DFT results

| Compound | Space group | System | Theory | Cubic forces at classical thermal displacements percent of harmonic | Four phonon percent of heat carrying phonons scattering | Tunnelling percent of conductivity |
|---|---|---|---|---|---|---|
| Ba4In2Te2Se5 | P4/mbm | evaluated at temperature T = 300 K | r²SCAN+rVV10 | 21 | 9 | 12 |
| L10 iron palladium | P4/mmm | evaluated at temperature T = 300 K | DFT (r2SCAN) | 16 | 7 | 1 |
| TiOBr (titanium oxybromide) | Pmmn | evaluated at temperature T = 600 K | r²SCAN+U+rVV10 | 25 | 24 | 6 |
| La3(BO3)S3 | P-1 | evaluated at temperature T = 600 K | DFT (r2SCAN) | 20 | 17 | 24 |
| MgBeS2 | I-42d | at 600 K | DFT (r2SCAN) | 25 | 11 | 3 |
| TbPS | Pnma | evaluated at temperature T = 300 K | DFT (r2SCAN) | 17 | 5 | 3 |
| MgCr2SnSe6 | R3 | evaluated at temperature T = 600 K | DFT (r2SCAN) | 26 | 7 | 9 |
| FeCO3 (iron carbonate) | C2/c | evaluated at temperature T = 300 K | r²SCAN+U | 13 | 8 | 5 |